Computed values

formula  symmetry  system  theory  remark  result
Ti2SnO6  P42/mnm  species: O2  DFT-r2SCAN  -  energy to give off O2 5.61 eV per molecule; mass that the first step gives off as O2 10.3 %
SrFe₂O(PO₄)₂  Pnma  species: O2  r2SCAN+U  -  energy to give off O2 3.49 eV per molecule; mass that the first step gives off as O2 2.8 %
LuWO₄  P2/c  -  r2SCAN+U  the crystal is unstable  energy to give off O2 5.86 eV per molecule
FeTiO3  Cc  -  r2SCAN+U  the crystal is unstable  energy to give off O2 5.86 eV per molecule